Computed values

Crystal & Symmetry & Functional & Result & experiment \\
\hline
BaAu₂Sb₂ & No. 139 & r2SCAN, from the optical spectrum & ħω_p (Drude) 5.69 eV & - \\
Zr₁₁Ga₅ & No. 38 & r²SCAN & ΔEf -0.43 eV/atom & - \\
Cs₃InP₂ & No. 72 & HSE & calculated Eg^dir 1.46 eV & - \\
Cs₂AgAsBr₆ & No. 225 & r2SCAN+rVV10 & V/N 32.0 A^3/atom & - \\
rutile SnO2 & P42/mnm & r2SCAN, of the electrons alone & optical anisotropy Δn 0.086; refractive index 2.022 & size of the birefringence 0.098 (cassiterite, at 589 nm), refractive index 2 (mean index) \\
chernovite-(Y) (YAsO₄) & - & r²SCAN & mass per unit volume 4.81 g/cm³; signed distance to the hull of all other phases (positive above) -191 meV per atom; cohesive energy of the solid 5.68 eV/atom & density 4.85 g/cm³ (chernovite (zircon type)) \\
Cu2BeF6 & Pnma & PBEsol, of the electrons alone, at long wavelengths & refractive index 1.999; optical anisotropy Δn 0.507 & - \\
AlSb₂S₄Cl & No. 12 & r²SCAN & high-frequency dielectric constant 8.12 & - \\
LiYSe₂ & No. 8 & r²SCAN & V/N 23.3 A^3/atom & - \\
Al(IO₃)₂F & No. 100 & r²SCAN & magnetization M 0.00 Bohr magnetons per atom & - \\
Ba2Pt & P-3m1 & GGA-PBEsol & V/N 42.8 A^3/atom & - \\
InGaCl4 & Pnna & r2SCAN+rVV10 with independent particles and HSE06's gap & electronic contribution to the relative permittivity at the independent-particle level 3.51; Abbe number Vd 22.7; spread in the absorption edge across light polarizations 0.27 eV; absorption coefficient at 589 nm 0.00 per μm & - \\